First-principles data

r²SCAN run on BaMg6Zn3 (P21/m) finished: formation enthalpy = -0.09 eV per atom